DFT results

Q: What does r2SCAN give for a Fe-for-In substitution (Fe$_{In}$) in indium gallium zinc oxide (space group R3m) (ordered cell, defect charge +2, 2S = 3)?
A: The on-site force constant of Fe along the softest direction is 17.5 eV/Å², the on-site IFC of Fe (intermediate axis) is 22.7 eV/Å² and the on-site IFC of Fe (stiffest axis) is 22.7 eV/Å².

Q: What does PBEsol give for Fe in an interstitial position (Fe$_{i}$) in 4H-silicon carbide (space group P6$_3$mc) (4H polytype, charge state +2)?
A: The on-site force constant of Fe along the softest direction is 21.1 eV/Å², the on-site IFC of Fe (intermediate axis) is 27.2 eV/Å² and the on-site IFC of Fe (stiffest axis) is 27.2 eV/Å².